Simulation summary

compound	space group	case	functional	result
alpha-PbO2-type GeO2	No. 60	-	DFT-HSE06	maximum distance from Ge to its first-shell neighbors 1.934 Å
Ni3RuGe2Si2	No. 38	+1% uniaxial strain along [010]	DFT-r2SCAN	maximum distance from Ge to its first-shell neighbors 2.791 Å; average transverse strain -0.401 %